anatase TiO₂, Ti-site Mn, charge -2, spin 5/2, about D2d symmetry, nucleus: O with 2 Ti at 1.86 to 1.87 Å and 1 Mn at 2.19 Å, 2.19 Å from the atom with the most spin, mean of 2 alike by DD-PBE0 on HSE06 geometries => isotropic ¹⁷O hyperfine coupling a -7.65 MHz, axial ¹⁷O hyperfine coupling b (A∥ = a + 2b) -1.17 MHz, net spin on the atom (in its Voronoi cell) 0.052 electrons
hexagonal La2O3 (P-3m1), Cr on La's site, charge -2, spin 5/2, about C1 symmetry, nucleus: O with 4 La at 2.33 to 2.65 Å, 2.89 Å from the atom with the most spin by HSE (remark: this charge is never the stable one; the ground state is unsure) => isotropic ¹⁷O hyperfine coupling a -4.41 MHz, axial ¹⁷O hyperfine coupling b (A∥ = a + 2b) -1.13 MHz, quadrupole coupling eQVzz/h of ¹⁷O -1.71 MHz, field-gradient asymmetry η 0.08, net spin on the atom (in its Voronoi cell) 0.062 electrons, net s spin on the atom (in its PAW sphere) 0.003 electrons
α-Al₂O₃ (R3̄c), Al-site La next to an O monovacancy, charge +1, spin 1/2, about C1 symmetry, nucleus: O with 4 Al at 1.85 to 1.98 Å, 1.95 Å from the atom with the most spin by PBEsol on HSE06 geometries => isotropic ¹⁷O hyperfine coupling a -49.8 MHz, axial ¹⁷O hyperfine coupling b (A∥ = a + 2b) -7.15 MHz, quadrupole coupling eQVzz/h of ¹⁷O 2.45 MHz, net spin on the atom (in its Voronoi cell) 0.052 electrons
monoclinic HfO2 (P21/c), N on O's site next to Ta on Hf's site, charge +1, spin 1/2, on the O site with 3 Hf at a mean 2.08 Å, about C1 symmetry, nucleus: O with 3 Hf at 2.05 to 2.13 Å, 2.79 Å from the atom with the most spin by HSE (remark: this charge is never the stable one) => isotropic ¹⁷O hyperfine coupling a -6.40 MHz, axial ¹⁷O hyperfine coupling b (A∥ = a + 2b) -4.20 MHz, net spin on the atom (in its Voronoi cell) 0.024 electrons, net s spin on the atom (in its PAW sphere) 0.001 electrons, net p spin on the atom (in its PAW sphere) 0.020 electrons
B1 MgO, Mg-site Hg, charge -1, spin 1/2, about Oh symmetry, nucleus: O with 6 Mg at 2.10 to 2.11 Å, 3.64 Å from the atom with the most spin, mean of 8 alike by PBEsol on HSE06 geometries => isotropic ¹⁷O hyperfine coupling a -9.55 MHz, axial ¹⁷O hyperfine coupling b (A∥ = a + 2b) -0.24 MHz, quadrupole coupling eQVzz/h of ¹⁷O -0.03 MHz, net spin on the atom (in its Voronoi cell) 0.002 electrons
monoclinic ZrO₂ (P2₁/c), Zr-site Tc, charge -3, spin 1, about C1 symmetry, nucleus: O with 3 Zr at 2.06 to 2.14 Å, 3.06 Å from the atom with the most spin by r2SCAN on HSE06 geometries (remark: this charge is never the stable one; the ground state is unsure; in a test radical the isotropic part was over 25% off the all-electron value) => isotropic ¹⁷O hyperfine coupling a -2.78 MHz, axial ¹⁷O hyperfine coupling b (A∥ = a + 2b) -0.68 MHz
tetragonal SrTiO3 (I4/mcm), Ir on Ti's site, charge +2, spin 3/2, about C1 symmetry, nucleus: O with 1 Ir at 1.92 Å, 1 Ti at 2.06 Å and 2 Sr at 2.69 to 2.72 Å, 1.92 Å from the atom with the most spin by HSE (remark: some of the distortion may be the host's own) => isotropic ¹⁷O hyperfine coupling a -4.13 MHz, axial ¹⁷O hyperfine coupling b (A∥ = a + 2b) 5.22 MHz, quadrupole coupling eQVzz/h of ¹⁷O -5.33 MHz, field-gradient asymmetry η 0.02, net spin on the atom (in its Voronoi cell) 0.181 electrons, net s spin on the atom (in its PAW sphere) 0.003 electrons
hafnon (HfSiO₄), Hf-site Sb, charge -2, spin 1/2, about D2d symmetry, nucleus: O with 1 Si at 1.61 Å and 1 Hf at 2.03 Å, 2.64 Å from the atom with the most spin, mean of 4 alike by r2SCAN on HSE06 geometries (remark: this charge is never the stable one; in a test radical the isotropic part was over 25% off the all-electron value) => isotropic ¹⁷O hyperfine coupling a -95.8 MHz, axial ¹⁷O hyperfine coupling b (A∥ = a + 2b) -8.53 MHz
ordered Hf₀.₅Zr₀.₅O₂ (Pc), Hf-site Sc, polar orthorhombic phase, Hf and Zr in alternate (001) planes, charge +1, spin 1, about C1 symmetry, nucleus: O with 2 Zr at 2.06 to 2.14 Å and 1 Hf at 2.15 Å, 2.68 Å from the atom with the most spin by DD-PBE0 on HSE06 geometries (remark: a lower, rearranged state exists) => isotropic ¹⁷O hyperfine coupling a -2.51 MHz, axial ¹⁷O hyperfine coupling b (A∥ = a + 2b) -3.98 MHz, quadrupole coupling eQVzz/h of ¹⁷O 0.86 MHz, net spin on the atom (in its Voronoi cell) 0.044 electrons
bixbyite Y₂O₃, Y-site Si, charge +2, spin 1/2, on the Y site with 6 O at a mean 2.28 Å, about C1 symmetry, nucleus: O with 4 Y at 2.21 to 2.37 Å, 2.67 Å from the atom with the most spin by HSE => isotropic ¹⁷O hyperfine coupling a -17.0 MHz, axial ¹⁷O hyperfine coupling b (A∥ = a + 2b) -14.6 MHz, quadrupole coupling eQVzz/h of ¹⁷O -1.15 MHz, field-gradient asymmetry η 0.85, net spin on the atom (in its Voronoi cell) 0.084 electrons, net s spin on the atom (in its PAW sphere) 0.003 electrons
β-Ga2O3 (C2/m), Hf on Ga's site next to a vacancy of Ga, charge 0, spin 1, on the Ga site with 4 O at a mean 1.84 Å and the Ga site with 4 O at a mean 1.84 Å, about C2h symmetry, nucleus: O with 2 Ga at 1.98 to 1.99 Å, with the most spin, mean of 2 alike by HSE => isotropic ¹⁷O hyperfine coupling a -22.9 MHz, axial ¹⁷O hyperfine coupling b (A∥ = a + 2b) -67.9 MHz, quadrupole coupling eQVzz/h of ¹⁷O -14.8 MHz, field-gradient asymmetry η 0.29, net spin on the atom (in its Voronoi cell) 0.939 electrons, net s spin on the atom (in its PAW sphere) 0.013 electrons
quartz-type GeO₂, O-site F next to Ge-site Y, charge -1, spin 1/2, about C1 symmetry, nucleus: O with 2 Ge at 1.74 to 1.77 Å, 1.77 Å from the atom with the most spin by DD-PBE0 on HSE06 geometries (remark: this charge is never the stable one) => isotropic ¹⁷O hyperfine coupling a -33.2 MHz, axial ¹⁷O hyperfine coupling b (A∥ = a + 2b) -10.9 MHz, quadrupole coupling eQVzz/h of ¹⁷O -7.46 MHz, net spin on the atom (in its Voronoi cell) 0.061 electrons
bixbyite In₂O₃, In-site Mg next to In-site Zn, charge -1, spin 1/2, on the In site with 6 O at a mean 2.18 Å and the In site with 6 O at a mean 2.19 Å, about C1 symmetry, nucleus: O with 1 Zn at 2.10 Å, 1 Mg at 2.12 Å and 2 In at 2.14 to 2.20 Å, 2.87 Å from the atom with the most spin by PBEsol on HSE06 geometries (remark: this charge is never the stable one) => isotropic ¹⁷O hyperfine coupling a -2.60 MHz, axial ¹⁷O hyperfine coupling b (A∥ = a + 2b) -9.93 MHz, quadrupole coupling eQVzz/h of ¹⁷O -2.60 MHz, net spin on the atom (in its Voronoi cell) 0.063 electrons
wurtzite ZnO, Zn-site Ag next to H in an interstitial position, charge +1, spin 1/2, about Cs symmetry, nucleus: O with 3 Zn at 2.01 Å and 1 Ag at 2.17 Å, 2.17 Å from the atom with the most spin by PBEsol on HSE06 geometries (remark: sensitive to the k-mesh) => isotropic ¹⁷O hyperfine coupling a -38.1 MHz, axial ¹⁷O hyperfine coupling b (A∥ = a + 2b) -29.2 MHz, quadrupole coupling eQVzz/h of ¹⁷O -3.54 MHz, net spin on the atom (in its Voronoi cell) 0.186 electrons
α-quartz SiO₂ (P3₂21), Si-site Ge next to K in an interstitial position, charge 0, spin 1/2, about C1 symmetry, nucleus: O with 2 Si at 1.60 to 1.63 Å, 4.32 Å from the atom with the most spin by r2SCAN on HSE06 geometries (remark: this charge is never the stable one; in a test radical the isotropic part was over 25% off the all-electron value) => isotropic ¹⁷O hyperfine coupling a -6.47 MHz, axial ¹⁷O hyperfine coupling b (A∥ = a + 2b) -2.00 MHz